{"formula": "Ta₅MoN₆", "sg": "P-6, hexagonal", "xc": "optB88-vdW", "remark": "doubtful: it includes the strain energy of another functional's geometry", "ΔEf [eV atom⁻¹]": -1.2}
{"formula": "Mg₃VRh₄", "sg": "R-3m, rhombohedral", "xc": "r2SCAN meta-GGA", "mean density of states in a window of roughly ±0.2 eV centred on EF [states/eV per atom]": 0.437}